half-Heusler PdScSb in F4̄3m, C-on-Sb substitution (CSb)
functional: r²SCAN with HSE06 band edges
transition level above valence band (0/-1): 0.02 eV
transition level below conduction band (0/-1): 0.45 eV

Ca3Si8P14 in P21/c, interstitial H
functional: HSE06
transition level above valence band (+1/-1): 1.07 eV
transition level below conduction band (+1/-1): 0.45 eV